Simulation summary

| Compound | Symmetry | Functional | Pb-site bond length averaged over the 4 nearest neighbours [Å] |
|---|---|---|---|
| Nb2PbO6 | C2/c | r2SCAN | 2.383 |
| SrMg3PbN4 | Cm | r2SCAN | 2.191 |
| ordered Cd0.5Hg1.5PbSiP4 | C2 | r2SCAN | 2.655 |
| Cu2PbGeS2Se2 | C2 | HSE06 | 2.938 |
| PbAs | C2/m | r2SCAN+rVV10 | 2.960 |
| CdPb4Se3Te2 | Cm | r2SCAN | 3.111 |
| Tl2PbSe3 | C2/m | PBEsol | 2.984 |
| Zn3Pb5Se4Te4 | Cm | r2SCAN | 3.083 |
| ordered PbZn2S0.5Se2.5 | Cm | HSE06 | 2.927 |